{"compound": "3C polytype of SiC (F-43m) with bismuth substituting for 6.25% of the carbon at a dopant density of 3.0×10²¹ cm⁻³", "system": "neutral dopants on a regular lattice, r2SCAN cell of the dopant-free crystal, SOC off", "method": "r²SCAN", "remark": "not checked against measurements", "spectral weight of the band crossing E_F after unfolding [%]": 64, "projection of the band onto Bi atoms at the Fermi surface [%]": 9.5, "replaced-atom character of the undoped band at the Fermi surface [%]": 1.5}